DFT results

clean monoclinic HfO2(-111) surface, C atom (in C3H9Si; bonded to 3 H and Si; one of 3 alike) of reacted SiMe3F (split into C3H9Si (on O) and F (on Hf)), coverage 0.76 × 10¹⁴ cm⁻² by r2SCAN on r2SCAN+rVV10 geometries (remark: other products may be lower) → ground-state QTAIM charge of C -0.73 e, Bader charge on core-ionised C, counting the hole's positive charge -1.41 e, extra electrons in the adsorbate's Bader volumes with the core hole relative to the ground state (overestimate of charge transfer) 0.13, full span of initial-state C 1s XPS shifts within the set of like atoms (highest − lowest) 0.39 eV